DFT results

With PBE perturbation theory for the electronic part and Born charges, with r2SCAN-D4 force constants, we obtain for SiO2 of TON topology incorporating 3 CH2 bridging units a static dielectric constant εs of 3.63.

With r2SCAN+rVV10, we obtain for the (010) surface of Be2Al3As3I4 (C2221) a CBM depth below vacuum (semi-local functional) of 3.08 eV and an IE (semilocal DFT) of 5.27 eV.